| compound | symmetry | case | method | remark | result |
|---|---|---|---|---|---|
| anti-CdI2-type Ti2O | P-3m1 | - | LDA | - | density of states within about 0.2 eV of the Fermi level 0.364 states/eV per atom; mean Fermi velocity 3.608 10⁵ m/s |
| MnCoNiIn | F-43m, #216 | - | r2SCAN | - | density of states within about 0.2 eV of the Fermi level 0.327 states/eV per atom; mean Fermi velocity 6.579 10⁵ m/s; spin polarisation near the Fermi level 17.77 %; largest spin moment on one atom 3.693 μB |
| LaNiZnGe2 | I-4m2, #119 | - | r2SCAN | - | volume 18 Å³ per atom |
| CdPtNiZn | I-4m2, #119 | - | r2SCAN | - | volume 15 Å³ per atom |
| PrAuSi | P63mc, #186 | - | optPBE-vdW | - | density of states within about 0.2 eV of the Fermi level 1.727 states/eV per atom; spin polarisation near the Fermi level 91.85 %; largest spin moment on one atom 2.014 μB |
| ordered Ba0.5Sr0.5CaOTe | P3m1, #156 | +3.6% biaxial strain in the (0001) plane, other dimensions held | B3PW91 | - | calculated smallest direct gap 3.265 eV |
| MgScIrPt | P4mm | - | PBEsol | - | density of states within about 0.2 eV of the Fermi level 0.281 states/eV per atom; shear modulus (Hill average) 58.91 GPa; Young's modulus (Hill average) 156.8 GPa; elastic constant C11 192.6 GPa; elastic constant C12 153.0 GPa; elastic constant C13 114.7 GPa |
| Ru2RhAl3 | Cmmm | - | WC | doubtful: it includes the strain energy of another functional's geometry | energy of formation -0.8 eV per atom |
| Fr2LuInI6 | Fm-3m, #225 | - | r2SCAN+D4 | - | energy of formation -1.6 eV per atom |
| Hf2NiAg | Fm-3m, #225 | - | HSE06 | doubtful: it includes the strain energy of another functional's geometry | energy of formation 0.0 eV per atom |
| LaCu2InO4 | P-3m1, #164 | +3% biaxial strain in the (0001) plane | SevenNet-0 (machine-learned potential) | - | lowest optical phonon at the zone centre (negative if imaginary) 28.93 cm⁻¹ |
| ZrTaMo2Ge2 | P4mm, #99 | - | HSE06 | - | density of states within about 0.2 eV of the Fermi level 0.524 states/eV per atom |
| NbMo7 | I4/mmm, #139 | - | r2SCAN | - | resistivity at 300 K 5 μΩ cm |
| ZnRh2 | Fd-3m, #227 | - | HSE06 | - | bulk modulus 186 GPa |
| Ca4Zn2SbAsBi2 | Cm | - | RS-DDH | - | calculated smallest direct gap 0.673 eV |
| TlSrFCl2 | P21/m, #11 | - | r2SCAN+rVV10 | doubtful | hole mass (harmonic mean over directions) 2.483 m_e |
| Y3Zr3Sb5As | Cm, #8 | - | PET-MAD-S 1.6 (machine-learned potential) | - | transverse speed of sound in a polycrystal 2.438 km/s; elastic Debye temperature 272.4 K |
| Ca4BiTe2Br | I4/mmm, #139 | - | SOGGA11 | without LO-TO splitting | top optical phonon 176 cm⁻¹ |
| Sr2HgO2Cl2 | C2/m, #12 | -1% biaxial strain in the (001) plane | PBEsol | without LO-TO splitting | top optical phonon 610 cm⁻¹ |
| KRhF6 | R-3 | at 15 GPa | PBEsol | - | net moment 0.2 μB per atom |
| Ba4Mg2Sb3As | Cm | - | mBEEF | - | volume 37 Å³ per atom |
| Rb2SbF5 | Cmcm | - | r2SCAN+SOC | - | calculated band gap 5.3 eV |
| Ca3Zn3BiSb2H3 | R3 | - | PBEsol | - | lowest optical phonon at the zone centre (negative if imaginary) 59.44 cm⁻¹; mean electronic relative permittivity 13.41; long-wavelength refractive index (mean over directions) 3.662 |
| Ga4Al2P5Sb | P3m1, #156 | - | HSE06 | - | elastic constant C13 35.20 GPa; elastic constant C33 181.4 GPa; elastic constant C44 39.11 GPa; Poisson's ratio (Hill average) 0.246; Vickers hardness (empirical estimate) 7.370 GPa; longitudinal speed of sound in a polycrystal 6.117 km/s |